First-principles data

Ru(cyclo[CCHCHCHCHCH])(chd) adsorbed on Ru(10-15), chd: 1,3-cyclohexadiene
functional: rev-vdW-DF2
shortest adsorbate-surface Ru-Ru bond length: 2.54 Å
shortest adsorbate-to-substrate C–Ru bond distance: 2.13 Å
longest C–C bond in the adsorbed species: 1.53 Å
longest Ru-C bond length in the adsorbate: 2.47 Å
internal Ru-H bond length of the adsorbate: 1.98 Å
internal C-H bond length of the adsorbate: 1.16 Å